| Compound | Symmetry | Case | Theory | Remark | ΔE$_{sub}$ [eV] |
|---|---|---|---|---|---|
| Pb3Sn2S3Te2 | Cm | P substituting for S (next to 5 Pb and 1 Sn), 1 in 9 | DFT-r2SCAN | doubtful | 1.55 |
| rhombohedral Sc$_{7}$CBr$_{12}$ | R3, no. 146 | S replacing Br (site 3 of 4), 1 out of 24 | PET-OMat-S (machine-learned potential) | - | 0.34 |
| tetragonal TaIr$_{2}$Cu | I4/mmm, no. 139 | Pd replacing Ir, 1 out of 16 | DFT-PBEsol | - | -0.06 |
| monoclinic Sn$_{3}$GeSi$_{10}$ | Cm, no. 8 | Bi replacing Si (site 9 of 10), 1 out of 50 | SevenNet-0 (machine-learned potential) | - | 1.05 |